LDA gives the (11-20) surface of Pb5Se4Te (space group R-3m) (4.4 Å film) an electron affinity χ of 3.7 eV.